wurtzite zinc oxide | PW91 | structural energy difference relative to the P42/mnm form -24.01 meV/atom